Relaxed structures from a DFT study of these cases:
- H2 adsorbed on a full inhibitor layer of bis(dimethylamino)dimethylsilane (bound by SiMe2(NMe2)2 + H* → SiC4H12N* + C2H7N; 1.9 per nm²) on a disordered RuO2 layer on Ru(0001), with 3.8 OH per nm² (a model of ruthenium's native oxide)
- the reaction C4H12NOSi* + H2 → C4H13NOSi + H* at a full inhibitor layer of bis(dimethylamino)dimethylsilane (bound by SiMe2(NMe2)2 + H* → SiC4H12N* + C2H7N; 1.9 per nm²) on a disordered RuO2 layer on Ru(0001), with 3.8 OH per nm² (a model of ruthenium's native oxide)
- the reaction C4H12NSi* + H2 → C4H13NSi + H* at a full inhibitor layer of bis(dimethylamino)dimethylsilane (bound by SiMe2(NMe2)2 + H* → SiC4H12N* + C2H7N; 1.9 per nm²) on a disordered RuO2 layer on Ru(0001), with 3.8 OH per nm² (a model of ruthenium's native oxide)

They can include metastable forms and reference structures, such as a clean host or a free molecule. Learned potentials proposed many of the starting structures, and made any amorphous part.

A slab (C12H41N3O35Ru91Si3, net moment 2.8 μB), relaxed in r2SCAN+rVV10 with the first 25 atoms held:
185
Lattice="13.485 0 0 -6.7425 11.6784 0 0 0 27.5" pbc="T T F"
Ru 1.348 0.779 6
Ru 4.045 0.779 6
Ru 6.742 0.779 6
Ru 9.439 0.779 6
Ru 12.136 0.779 6
Ru 0 3.114 6
Ru 2.697 3.114 6
Ru 5.394 3.114 6
Ru 8.091 3.114 6
Ru 10.788 3.114 6
Ru -1.349 5.45 6
Ru 1.348 5.45 6
Ru 4.045 5.45 6
Ru 6.742 5.45 6
Ru 9.439 5.45 6
Ru -2.697 7.786 6
Ru 0 7.786 6
Ru 2.697 7.786 6
Ru 5.394 7.786 6
Ru 8.091 7.786 6
Ru -4.046 10.121 6
Ru -1.349 10.121 6
Ru 1.348 10.121 6
Ru 4.045 10.121 6
Ru 6.742 10.121 6
Ru 5.385 1.558 8.027
Ru -1.349 3.902 8.049
Ru 1.334 3.898 8.025
Ru 4.028 3.903 8.039
Ru 9.43 3.886 8.012
Ru -2.682 6.223 8.035
Ru -0.028 6.241 8.038
Ru -4.042 8.548 8.041
Ru -1.35 8.57 8.044
Ru 1.358 8.569 8.04
Ru 6.745 8.557 8.022
Ru -5.377 10.921 8.033
Ru -2.705 10.894 8.038
Ru 0.013 1.542 8.086
Ru 10.799 1.541 8.053
Ru 2.667 1.564 8.073
Ru 8.096 1.551 8.061
Ru 6.742 3.888 8.05
Ru 2.728 6.24 8.051
Ru 5.407 6.213 8.079
Ru 8.076 6.236 8.061
Ru 4.076 8.59 8.07
Ru -0.003 10.891 8.054
Ru 2.709 10.869 8.082
Ru 5.394 10.92 8.061
Ru 1.342 5.531 10.022
Ru 6.685 0.756 10.098
Ru 9.457 0.834 10.148
Ru 4.036 0.888 10.113
Ru 5.425 3.077 10.095
Ru 10.711 3.065 10.051
Ru -0.044 3.203 10.091
Ru 2.578 3.173 10.132
Ru 6.768 5.366 10.147
Ru 9.436 5.429 10.056
Ru -2.693 7.746 10.089
Ru -0.021 7.8 10.1
Ru 2.783 7.801 10.109
Ru 8.164 7.782 10.128
Ru 1.25 10.038 10.141
Ru -3.993 10.075 10.106
Ru 6.823 10.26 10.054
Ru 12.182 0.84 10.204
Ru 8.104 3.048 10.151
Ru -1.321 5.429 10.201
Ru 4.096 5.462 10.166
Ru 5.435 7.711 10.152
Ru -1.301 10.129 10.151
Ru 1.327 0.83 10.28
Ru 4.253 10.074 10.275
O 2.605 10.782 11.38
O 9.461 2.357 11.597
O -0.628 4.271 11.845
O -2.75 9.892 11.804
O 6.561 0.682 12.033
O 3.992 1.358 11.99
O 9.487 5.114 11.984
O 1.189 6.146 11.965
O 2.215 3.517 12.103
O 5.685 7.451 12.064
O 8.451 7.669 12.135
O 3.004 8.018 12.091
O 12.059 1.244 12.165
Ru 6.841 8.969 12.248
O 5.114 10.042 12.214
O 1.341 1.091 12.305
Ru 4.099 3.326 12.318
O 6.811 4.866 12.294
Ru 6.68 2.598 12.445
O 4.135 5.342 12.404
Ru 6.57 11.446 12.352
Ru -3.892 11.541 12.359
Ru -0.28 7.541 12.649
Ru -3.006 8.05 12.623
Ru 1.689 9.406 12.645
Ru -2.162 5.494 12.752
Ru -0.814 10.48 12.751
O -5.384 10.303 12.925
Ru 0.909 4.658 13.17
Ru 8.217 5.896 13.262
Ru 2.632 6.458 13.283
Ru 9.104 2.911 13.527
O 10.915 3.731 13.524
Ru 5.752 6.056 13.508
O 5.249 2.904 13.646
O -1.437 8.744 13.558
O 0.767 10.635 13.74
O -0.54 5.898 13.785
O -3.417 6.572 13.838
O 1.27 7.878 13.826
O -2.379 11.268 13.863
H 7.699 0.87 14.012
Ru 11.896 2.072 13.993
O 10.122 1.48 14.199
O 7.532 1.829 14.15
H 4.149 9.896 14.222
O 7.134 7.108 14.328
O 12.781 0.248 14.388
O 0.239 3.099 14.355
O 4.198 7.024 14.443
O 8.354 4.355 14.459
O 2.216 5.041 14.516
H 5.314 11.323 14.607
H 6.493 4.332 15.031
O 5.687 4.881 15.005
H 2.622 9.809 15.105
C 3.707 9.71 15.208
H 3.59 1.94 15.548
H -4.835 10.807 15.476
Si -2.412 11.279 15.54
H -3.914 9.33 15.624
H 5.308 1.853 15.804
H -2.491 4.543 15.798
Si 4.103 7.992 15.817
H -0.141 8.636 15.847
H 6.313 9.788 15.834
H 4.011 10.485 15.916
Si 0.082 3.186 16.001
C -3.969 10.365 15.974
C 4.365 1.374 16.068
N 11.838 2.605 16.066
H 9.84 3.279 16.244
H -0.316 5.634 16.178
H -1.877 8.544 16.152
H 7.513 8.553 16.177
H 1.014 10.794 16.183
H 1.806 7.258 16.281
N -1.067 10.488 16.26
H 1.16 1 16.433
C 10.85 3.655 16.409
C -0.961 9.053 16.446
H 6.81 0.563 16.535
C 6.595 9.014 16.549
H 12.277 0.634 16.706
H 10.548 1.061 16.664
N 5.555 8.022 16.706
C 0.129 11.169 16.711
H 3.989 4.25 16.822
C 0.178 4.86 16.767
C 11.552 1.421 16.9
C 1.111 1.97 16.928
H 1.226 5.133 16.865
C 2.715 7.368 16.873
H 2.123 2.358 17.029
H 6.863 6.399 17.006
H 4.211 1.476 17.145
H -4.155 10.348 17.05
H 2.942 6.407 17.332
H 10.954 3.918 17.465
H 3.731 4.137 17.512
C 6.009 6.89 17.49
H -0.758 8.823 17.501
H 6.821 9.502 17.509
H 5.221 6.147 17.597
H 2.519 8.092 17.669
H -0.263 4.836 17.768
H 0.283 11.001 17.786
H 0.711 1.83 17.936
H 11.592 1.692 17.96
H 6.319 7.219 18.491

A slab (C12H39N3O35Ru91Si3, net moment 2.6 μB), relaxed in r2SCAN+rVV10 with the first 25 atoms held:
183
Lattice="13.485 0 0 -6.7425 11.6784 0 0 0 27.5" pbc="T T F"
Ru 1.348 0.779 6
Ru 4.045 0.779 6
Ru 6.742 0.779 6
Ru 9.439 0.779 6
Ru 12.136 0.779 6
Ru 0 3.114 6
Ru 2.697 3.114 6
Ru 5.394 3.114 6
Ru 8.091 3.114 6
Ru 10.788 3.114 6
Ru -1.349 5.45 6
Ru 1.348 5.45 6
Ru 4.045 5.45 6
Ru 6.742 5.45 6
Ru 9.439 5.45 6
Ru -2.697 7.786 6
Ru 0 7.786 6
Ru 2.697 7.786 6
Ru 5.394 7.786 6
Ru 8.091 7.786 6
Ru -4.046 10.121 6
Ru -1.349 10.121 6
Ru 1.348 10.121 6
Ru 4.045 10.121 6
Ru 6.742 10.121 6
Ru 5.385 1.558 8.028
Ru -1.349 3.902 8.048
Ru 1.335 3.897 8.022
Ru 4.028 3.905 8.04
Ru 9.43 3.887 8.014
Ru -2.683 6.223 8.037
Ru -0.028 6.241 8.035
Ru 2.729 6.242 8.048
Ru -4.042 8.546 8.04
Ru -1.351 8.571 8.043
Ru 1.359 8.571 8.037
Ru 6.745 8.557 8.022
Ru -5.377 10.921 8.033
Ru -2.705 10.895 8.039
Ru 0.011 1.541 8.085
Ru 10.798 1.542 8.052
Ru 2.665 1.564 8.07
Ru 8.095 1.551 8.064
Ru 6.744 3.887 8.055
Ru 5.409 6.213 8.08
Ru 8.077 6.235 8.063
Ru 4.077 8.591 8.071
Ru -0.002 10.893 8.056
Ru 2.709 10.87 8.082
Ru 5.392 10.922 8.062
Ru 1.346 5.532 10.013
Ru 6.68 0.759 10.105
Ru 4.031 0.889 10.11
Ru 5.418 3.078 10.097
Ru 10.713 3.063 10.051
Ru -0.041 3.202 10.088
Ru 2.583 3.177 10.128
Ru 6.769 5.364 10.149
Ru 9.436 5.423 10.062
Ru -2.693 7.747 10.091
Ru -0.017 7.802 10.093
Ru 2.78 7.806 10.105
Ru 8.164 7.781 10.127
Ru 1.25 10.04 10.144
Ru -3.994 10.073 10.104
Ru 6.82 10.258 10.051
Ru 9.455 0.835 10.153
Ru 12.181 0.844 10.204
Ru 8.112 3.05 10.153
Ru -1.318 5.429 10.202
Ru 4.095 5.463 10.165
Ru 5.435 7.713 10.152
Ru -1.301 10.127 10.154
Ru 1.319 0.834 10.283
Ru 4.247 10.077 10.278
O 2.594 10.792 11.389
O 9.475 2.356 11.61
O -0.621 4.271 11.834
O -2.742 9.899 11.803
O 1.204 6.168 11.943
O 6.522 0.688 12.039
O 3.983 1.352 11.989
O 9.488 5.078 11.994
O 2.223 3.517 12.101
O 5.681 7.439 12.062
O 8.443 7.661 12.132
O 2.989 8.055 12.086
O 12.06 1.259 12.171
Ru 6.83 8.961 12.24
O 5.104 10.039 12.216
O 1.329 1.095 12.31
Ru 4.105 3.309 12.337
O 6.812 4.848 12.303
Ru 6.558 11.447 12.343
Ru -3.909 11.535 12.341
Ru 6.665 2.607 12.442
O 4.138 5.336 12.406
Ru -0.27 7.561 12.625
Ru -3.013 8.053 12.62
Ru -2.159 5.485 12.745
Ru 1.668 9.435 12.664
Ru -0.841 10.503 12.772
O -5.395 10.294 12.906
Ru 0.921 4.678 13.142
Ru 8.221 5.883 13.265
Ru 2.64 6.481 13.269
Ru 9.15 2.911 13.542
Ru 5.755 6.046 13.508
O 10.959 3.746 13.604
O -1.434 8.742 13.55
O 5.245 2.881 13.674
O -0.526 5.923 13.731
O -3.413 6.566 13.825
O 1.27 7.888 13.826
O 0.732 10.65 13.777
O -2.463 11.25 13.88
H 7.728 0.858 13.96
Ru 11.938 2.054 14.03
O 7.574 1.82 14.104
O 10.164 1.483 14.245
O 7.139 7.097 14.328
H 3.988 9.858 14.341
O 12.747 0.187 14.354
O 0.237 3.165 14.361
O 4.21 7.04 14.424
O 8.374 4.34 14.469
O 2.202 5.075 14.512
H 5.256 11.284 14.553
H 6.46 4.303 15.036
O 5.673 4.878 15.008
H 1.825 0.455 15.325
H 2.529 9.737 15.333
C 3.619 9.641 15.352
H -4.925 10.391 15.395
Si -2.618 11.287 15.548
H -2.071 7.877 15.768
C -4.456 11.276 15.824
H 5.967 1.257 15.876
H 4.401 2.025 15.873
Si 4.103 7.908 15.861
H 0.01 9.136 15.918
H 6.258 9.773 15.917
Si 0.01 3.531 15.962
H 10.547 4.033 16.019
H -1.387 5.607 15.99
H -3.613 8.688 16.049
H 3.985 10.401 16.047
N 12.001 2.486 16.139
H 7.5 8.545 16.149
C 4.937 1.137 16.217
H 0.323 5.937 16.235
N -1.916 9.912 16.304
H 1.809 7.317 16.421
C -2.578 8.626 16.387
C -0.481 5.24 16.466
H -0.404 0.72 16.614
H 9.942 2.467 16.576
C 10.779 3.164 16.629
C 6.586 8.97 16.579
C -0.505 9.81 16.617
H -0.021 10.785 16.561
H 2.286 3.56 16.723
N 5.57 7.954 16.727
H 11.324 0.623 16.845
C 12.202 1.264 16.947
H 1.679 1.915 16.891
C 2.775 7.116 16.888
H -4.701 11.314 16.889
C 1.417 2.963 17.015
H 2.893 6.034 16.955
H 6.909 6.345 16.98
H 4.926 1.126 17.31
H -2.581 8.261 17.424
C 6.05 6.81 17.481
H -0.626 5.241 17.552
H 5.274 6.051 17.573
H -0.366 9.412 17.632
H 6.841 9.415 17.552
H 10.917 3.474 17.669
H 2.763 7.539 17.895
H 12.313 1.535 18.002
H 1.22 3.154 18.073
H 6.359 7.12 18.488

A slab (C8H28N2O35Ru91Si2, net moment 0.2 μB), relaxed in r2SCAN+rVV10 with the first 25 atoms held:
166
Lattice="13.485 0 0 -6.7425 11.6784 0 0 0 27.5" pbc="T T F"
Ru 1.348 0.779 6
Ru 4.045 0.779 6
Ru 6.742 0.779 6
Ru 9.439 0.779 6
Ru 12.136 0.779 6
Ru 0 3.114 6
Ru 2.697 3.114 6
Ru 5.394 3.114 6
Ru 8.091 3.114 6
Ru 10.788 3.114 6
Ru -1.349 5.45 6
Ru 1.348 5.45 6
Ru 4.045 5.45 6
Ru 6.742 5.45 6
Ru 9.439 5.45 6
Ru -2.697 7.786 6
Ru 0 7.786 6
Ru 2.697 7.786 6
Ru 5.394 7.786 6
Ru 8.091 7.786 6
Ru -4.046 10.121 6
Ru -1.349 10.121 6
Ru 1.348 10.121 6
Ru 4.045 10.121 6
Ru 6.742 10.121 6
Ru 5.388 1.557 8.026
Ru -1.351 3.9 8.048
Ru 1.334 3.9 8.02
Ru 4.029 3.911 8.035
Ru 9.432 3.88 8.012
Ru -2.684 6.223 8.032
Ru -0.025 6.243 8.039
Ru -4.043 8.547 8.037
Ru -1.349 8.572 8.046
Ru 1.356 8.567 8.039
Ru 6.744 8.557 8.024
Ru -5.375 10.92 8.038
Ru -2.702 10.892 8.038
Ru 0.006 1.546 8.07
Ru 10.797 1.539 8.055
Ru 2.668 1.564 8.065
Ru 8.098 1.559 8.076
Ru 6.751 3.882 8.061
Ru 2.729 6.242 8.05
Ru 5.411 6.21 8.076
Ru 8.077 6.233 8.058
Ru 4.074 8.588 8.069
Ru -0.001 10.892 8.053
Ru 2.712 10.88 8.095
Ru 5.399 10.912 8.062
Ru 1.344 5.527 10.018
Ru 6.67 0.75 10.111
Ru 4.023 0.882 10.1
Ru 5.404 3.079 10.09
Ru 10.72 3.058 10.058
Ru -0.037 3.2 10.084
Ru 2.601 3.189 10.1
Ru 6.773 5.36 10.145
Ru 9.445 5.418 10.055
Ru -2.691 7.744 10.09
Ru 5.431 7.696 10.149
Ru -0.021 7.8 10.104
Ru 2.783 7.803 10.109
Ru 8.169 7.776 10.125
Ru 1.251 10.039 10.136
Ru -3.999 10.068 10.101
Ru 6.833 10.262 10.069
Ru 1.32 0.843 10.217
Ru 9.454 0.834 10.169
Ru 12.188 0.814 10.197
Ru 8.128 3.06 10.187
Ru -1.314 5.438 10.191
Ru 4.104 5.453 10.161
Ru -1.298 10.125 10.156
Ru 4.254 10.054 10.273
O 2.608 10.791 11.373
O 9.506 2.424 11.699
O -0.623 4.298 11.814
O -2.743 9.904 11.801
O 6.39 0.644 12.025
O 3.929 1.328 11.985
O 9.571 5.098 11.99
O 1.198 6.18 11.952
O 5.678 7.399 12.05
O 11.927 1.12 12.129
O 2.256 3.499 12.063
O 8.456 7.661 12.125
O 3.026 8.036 12.084
Ru 6.817 8.929 12.248
O 5.069 9.971 12.221
O 1.275 1.047 12.279
O 6.836 4.814 12.269
Ru -3.951 11.502 12.336
Ru 6.58 2.57 12.354
Ru 4.129 3.227 12.417
O 4.159 5.275 12.402
Ru 6.482 11.386 12.365
Ru -3.007 8.062 12.618
Ru 1.687 9.404 12.638
Ru -0.276 7.544 12.677
Ru -2.103 5.541 12.76
Ru -0.839 10.476 12.787
O -5.432 10.279 12.93
Ru 0.964 4.653 13.118
Ru 8.259 5.868 13.226
Ru 2.662 6.452 13.255
Ru 5.782 6.005 13.494
H 1.007 2.232 13.586
Ru 9.382 2.859 13.599
O -1.442 8.734 13.598
H 7.85 0.8 13.717
O 5.303 2.8 13.746
O 11.127 3.849 13.718
O 0.773 10.636 13.736
O 7.75 1.769 13.84
O -0.471 5.89 13.794
O -3.404 6.586 13.827
O 1.306 7.879 13.816
O -2.493 11.269 13.834
Ru 12.058 2.166 14.039
O 0.443 2.911 14.018
O 8.429 4.257 14.295
O 7.138 7.084 14.284
O 12.885 0.339 14.432
O 4.228 6.974 14.42
O 2.251 5.013 14.465
H 4.287 9.819 14.472
O 10.309 1.649 14.628
H 5.466 11.448 14.825
H 6.529 4.25 14.984
O 5.752 4.837 14.988
H 2.714 9.769 15.266
C 3.783 9.586 15.417
H -4.763 9.886 15.372
H 2.226 1.172 15.534
H -3.396 8.786 15.538
Si -2.711 11.191 15.495
H 3.79 1.988 15.626
Si 4.069 7.798 15.888
C -3.804 9.742 15.877
H 7.44 0.255 16.024
C 3.228 1.118 15.972
H 0.304 9.514 15.968
H 6.062 1.356 16.081
H 6.379 9.433 16.076
H 1.7 7.22 16.228
H 4.11 10.28 16.197
N -1.174 10.993 16.23
H -1.295 8.9 16.404
C 6.462 0.427 16.488
H 7.497 8.128 16.455
C -0.59 9.712 16.573
C 2.624 7.059 16.788
N 5.482 7.686 16.836
C 6.58 8.626 16.783
H 2.734 5.982 16.922
H -4 9.66 16.949
H 3.108 1.195 17.055
H 6.675 5.995 17.22
H 6.622 0.555 17.567
H 4.971 5.811 17.637
C 5.801 6.516 17.63
H -0.291 9.699 17.63
H 2.519 7.529 17.769
H 6.764 9.073 17.77
H 6.026 6.805 18.665

A slab (C8H28N2O35Ru91Si2, net moment 1.8 μB), relaxed in r2SCAN+rVV10 with the first 25 atoms held:
166
Lattice="13.485 0 0 -6.7425 11.6784 0 0 0 27.5" pbc="T T F"
Ru 1.348 0.779 6
Ru 4.045 0.779 6
Ru 6.742 0.779 6
Ru 9.44 0.779 6
Ru 12.136 0.779 6
Ru 0 3.114 6
Ru 2.697 3.114 6
Ru 5.394 3.114 6
Ru 8.091 3.114 6
Ru 10.788 3.114 6
Ru -1.348 5.45 6
Ru 1.348 5.45 6
Ru 4.045 5.45 6
Ru 6.742 5.45 6
Ru 9.44 5.45 6
Ru -2.697 7.786 6
Ru 0 7.786 6
Ru 2.697 7.786 6
Ru 5.394 7.786 6
Ru 8.091 7.786 6
Ru -4.045 10.121 6
Ru -1.348 10.121 6
Ru 1.348 10.121 6
Ru 4.045 10.121 6
Ru 6.742 10.121 6
Ru 5.388 1.559 8.028
Ru -1.35 3.9 8.045
Ru 1.334 3.899 8.025
Ru 4.026 3.91 8.036
Ru 9.43 3.88 8.01
Ru -2.682 6.224 8.033
Ru -0.023 6.243 8.037
Ru 2.73 6.243 8.049
Ru -4.041 8.546 8.038
Ru -1.349 8.571 8.045
Ru 1.357 8.569 8.039
Ru 6.744 8.558 8.02
Ru -5.376 10.918 8.038
Ru -2.702 10.893 8.036
Ru 0.002 1.543 8.076
Ru 10.797 1.54 8.052
Ru 2.665 1.567 8.067
Ru 8.1 1.56 8.075
Ru 6.751 3.881 8.061
Ru 5.41 6.21 8.075
Ru 8.077 6.234 8.057
Ru 4.075 8.589 8.07
Ru 0.001 10.892 8.052
Ru 2.71 10.88 8.093
Ru 5.397 10.918 8.074
Ru 9.446 5.416 10.049
Ru 1.348 5.529 10.017
Ru 6.671 0.747 10.11
Ru 4.023 0.883 10.096
Ru 5.414 3.082 10.09
Ru 10.722 3.058 10.051
Ru -0.043 3.197 10.086
Ru 2.597 3.191 10.112
Ru 6.773 5.359 10.143
Ru -2.69 7.744 10.094
Ru 5.433 7.696 10.148
Ru -0.018 7.8 10.102
Ru 2.783 7.801 10.11
Ru 8.169 7.778 10.123
Ru 1.254 10.04 10.138
Ru -3.992 10.069 10.101
Ru -1.298 10.125 10.146
Ru 6.829 10.257 10.069
Ru 1.313 0.838 10.219
Ru 9.459 0.832 10.169
Ru 12.186 0.816 10.205
Ru 8.126 3.061 10.19
Ru -1.315 5.437 10.188
Ru 4.104 5.453 10.16
Ru 4.256 10.056 10.278
O 2.61 10.792 11.379
O 9.526 2.424 11.688
O -0.623 4.282 11.83
O -2.743 9.905 11.804
O 6.372 0.628 12.021
O 3.92 1.336 11.979
O 9.571 5.093 11.983
O 1.211 6.168 11.951
O 5.694 7.386 12.048
O 2.242 3.496 12.074
O 8.453 7.654 12.12
O 3.027 8.023 12.088
O 11.935 1.131 12.228
Ru 6.817 8.922 12.25
O 5.074 9.963 12.227
O 1.277 1.037 12.267
Ru 6.565 2.547 12.347
O 6.837 4.8 12.264
Ru -3.943 11.507 12.332
Ru 4.118 3.23 12.422
O 4.16 5.271 12.413
Ru 6.514 11.366 12.38
Ru -3.013 8.063 12.619
Ru 1.693 9.4 12.642
Ru -2.103 5.549 12.743
Ru -0.264 7.556 12.67
Ru -0.836 10.467 12.777
O -5.409 10.261 12.926
Ru 0.944 4.663 13.131
Ru 8.263 5.85 13.226
Ru 2.665 6.445 13.268
Ru 5.791 5.995 13.493
Ru 9.445 2.842 13.593
O -1.439 8.728 13.596
H 7.874 0.778 13.691
O 5.303 2.782 13.743
O 0.766 10.627 13.74
O 7.796 1.749 13.802
Ru 12.049 2.146 13.834
O 11.136 3.91 13.768
O -0.477 5.91 13.784
O -3.406 6.582 13.82
O 1.309 7.874 13.821
O -2.467 11.284 13.828
O 0.304 2.986 14.158
O 8.417 4.209 14.247
O 7.163 7.056 14.295
O 12.94 0.345 14.4
H 1.002 2.34 14.353
O 4.242 6.98 14.413
H 4.237 9.86 14.43
O 2.247 5.005 14.477
O 10.425 1.719 14.664
H 5.511 11.503 14.839
H 6.484 4.195 14.961
O 5.75 4.832 14.994
H 3.044 1.952 15.139
H 2.673 9.738 15.242
H 1.782 0.686 15.275
H -4.283 9.484 15.367
C 3.751 9.607 15.38
Si -2.74 11.364 15.477
C 2.739 1.045 15.672
Si 4.115 7.838 15.866
H -2.707 8.904 15.891
H 6.398 9.536 15.892
C -3.423 9.719 16.003
H 6.808 1.648 16.068
H 4.055 10.318 16.153
N 5.445 0.055 16.316
H 5.13 2.138 16.302
H 1.783 7.201 16.299
H 0.652 10.941 16.278
H 7.565 8.303 16.352
H -0.631 9.737 16.4
C 5.881 1.41 16.604
C 6.627 8.781 16.647
H 2.578 1.31 16.719
C -0.328 10.734 16.722
C 2.73 7.064 16.826
N 5.572 7.796 16.752
H 2.873 5.99 16.953
H -3.77 9.731 17.039
H 6.835 6.151 17.11
H 5.16 5.925 17.615
C 5.967 6.654 17.553
H 6.788 9.293 17.606
H 6.068 1.527 17.679
H 2.647 7.528 17.812
H -0.211 10.726 17.814
H 6.232 6.972 18.569
